Computed values

Formula; Space group; Case; Method; Computed bandgap [eV]; measured
Pb2MgSe3; P-3m1; -; DFT-PBE; 0.49; -
PNiSe3; C2/m; at 4.5 GPa; r2SCAN+rVV10; 0.00; PNiSe3 (C2/m) at ambient pressure: optical gap = 1.2 eV
NaMo3Se3; P63/m; -; DFT-PBE; 0.00; -
ZrBr4 (zirconium tetrabromide); P2/c; -; DFT (LDA); 2.67; -
ordered Ge0.5Si0.5O2; C2; -; HSE06@PBE; 6.08; -
BaCaTi2O6; Fm-3m; with the lattice vectors of BaSrTi2O6; DFT-PBE; 1.82; -
ZnTlGaO4; R3m; +2% strain applied along the [11-20] axis; vdW-DF-cx; 0.27; -
ordered Cd0.5Hg0.5Te; P3m1; under 4 GPa pressure; DFT (r2SCAN); 0.38; -
CdSnSSe; P4/mmm; with the lattice vectors of PbSnSSe; DFT (LDA); 0.00; -
GaBO2S; Ima2; -; AM05; 1.56; -
K3Cl2I; P-6m2; under 4 GPa pressure; HSEsol; 4.51; -
Rb2ScAgBr6; Fm-3m; +1.5% isotropic strain within the (111) plane; hybrid DFT (HSE06); 4.11; -
ZrWNi; Imma; spins ferromagnetic; DFT (r2SCAN); 0.00; -
GaScO3; R32; with the lattice vectors of GaAlO3; DFT (r2SCAN); 5.43; -
In2GaAlO6; R3; -1.6% isotropic strain within the (0001) plane; PBE0@PBE; 4.30; -
B1 lithium chloride; -; uniaxially strained by +1.6% along [001], zero transverse strain; HSE06@PBE; 7.75; unstrained LiCl (Fm-3m): band gap = 9.5 eV (approximate, exciton absorption not clearly separated, optical absorption)
GeBi2Te4; -; 2D form, +2% in-plane biaxial strain; optB88-vdW; 0.15; -
PbHgTe2; R3m; -; HSE06@PBE; 0.73; -
Cs4BiNbCl12; R-3m; -; HSE06@PBE; 1.88; -
W2S3Se; -; sheet, +1.5% uniaxial strain along a shortest lattice vector; PBE0@PBE; 3.02; -
NaCl-type yttrium arsenide; -; -; DFT-PBEsol; 0.00; -
Cd2HgZn3Te6; P3m1; ordered P3m1 structure with 10% unlike-atom pairs; HSE06@PBE; 0.98; -
RbN2; I4/mmm; -0.75% isotropic strain within the (100) plane; DFT-PBEsol; 0.00; -
Li13Sn5; P-3m1; under 6 GPa pressure; r2SCAN+D3(BJ)-ATM; 0.00; -
NaCdSb; Pnma; -2.4% biaxial strain in the (100) plane; DFT (r2SCAN); 0.49; -
CuF2 (cupric fluoride); Pbca; +1% strain applied along the [100] axis; HSEsol; 4.73; -
Ni3SnBi; P-6m2; -; AM05; 0.00; -
In3P2As; Imm2; +1.5% strain applied along the [100] axis; hybrid DFT (HSE06); 0.75; -
YTlO3; R32; -; DFT-PBEsol; 0.99; -
YFe2Si2; I4/mmm; +1% isotropic strain within the (001) plane; DFT-PBEsol; 0.00; -
B4Si; R-3m; -; DFT-PBEsol; 0.00; -
Ge3Si3N8; C2; +2.4% biaxial strain in the (010) plane; PBE0@PBE; 4.63; -